Computed values

- Mg2Zn4S2TeSe3 in C2: optB88-vdW mean electron mass 0.14 electron masses
- Zn2SiGeN4 in #7: vdW-DF3-opt1 mean electron mass 0.26 electron masses
- Al6AsP3Sb2 in P1: LMBJ mean electron mass 0.37 electron masses
- gold aluminum selenide AuAlSe2 in #166: GGA-PBEsol mean electron mass 0.15 electron masses
- Sn4GeTe5 in #79: r²SCAN mean electron mass 0.19 electron masses
- AlAsO4 in #65: GGA-PBEsol mean electron mass 0.29 electron masses
- cesium lithium palladium oxide CsLiPdO2 in #12: mBEEF mean electron mass 0.63 electron masses
- BaTl2Se4 in Cccm: r²SCAN mean electron mass 0.37 electron masses
- In2Ga2Se3S in #6: HLE16 mean electron mass 0.59 electron masses
- Ag2HfBr2Cl4 in #12: r²SCAN+D3(BJ) (remark: doubtful) mean electron mass 0.99 electron masses
- yttrium scandium indium nitride YScIn2N4 in #123: HSE mean electron mass 0.11 electron masses
- MgLaCuP2 in P3m1: GGA-PBEsol mean electron mass 0.47 electron masses